Calculated properties

MnPO4 (space group Cmcm), +2% biaxial strain in the (001) plane by SevenNet-0 (machine-learned potential) => strain energy E_s 4.746 meV/atom, half-trace of the in-plane stress tensor (compression negative) 3.268 GPa
CuTa₃O₈ (space group Pmmn) by SevenNet-l3i5 (machine-learned potential) (remark: without LO-TO splitting) => highest-frequency Γ mode without LO–TO splitting 941 cm^-1